DFT results

Task: estimate the MS2 result for Cu<sub>7</sub>Ge in Fm-3m, no. 225 (+0.75% shear, axes [110] and [001]).
Answer: density of electronic states g(E) within roughly 0.2 eV on either side of the Fermi level 0.271 states/eV per atom, E<sub>strain</sub> 0.201 meV atom⁻¹ and shear stress τ 0.677 GPa

Task: estimate the r2SCAN meta-GGA result for La2Rh4ZnGe3 in P-4m2.
Answer: density of electronic states g(E) within roughly 0.2 eV on either side of the Fermi level 0.648 states/eV per atom

Task: estimate the DFT (PBEsol) result for WMoGe<sub>2</sub>Si<sub>2</sub> in Cm, no. 8.
Answer: lowest zone-centre optic mode frequency (negative when imaginary) 138.4 cm^-1, electron-phonon coupling strength λ 0.120 and electron mean free path (EMFP) at 300 K 24.45 nm

Q: What does r2SCAN+SOC give for Ti<sub>5</sub>Mo in P4/mmm, no. 123?
A: The density of electronic states g(E) within roughly 0.2 eV on either side of the Fermi level is 1.778 states/eV per atom.